Simulation summary

| Compound | System | Functional | ⟨Z*⟩ of Cr [e] | ⟨Z*⟩ of Zr [e] | ⟨Z*⟩ of O [e] |
|---|---|---|---|---|---|
| monoclinic ZrO2, space group P21/c, doped with chromium (12.5% of cation sites) and containing 3.12% compensating oxygen vacancies | zero external stress, random alloy modelled by one Zr28Cr4O62 SQS | r2SCAN+rVV10 | 3.33 | 5.28 | -2.60 |